DFT results

| compound | symmetry | system | theory | result |
|---|---|---|---|---|
| BaMn<sub>3</sub>Co<sub>8</sub>Sn<sub>3</sub>As<sub>2</sub> | P4/mmm | - | r2SCAN | surface energy γ of the lowest-energy face in its most stable termination 0.62 J/m²; work function of the most stable termination of the lowest-energy surface 1.15 eV |
| Au<sub>2</sub>AsP<sub>2</sub> | C2/m | (041) facet | r2SCAN | specific surface energy 0.81 J/m² |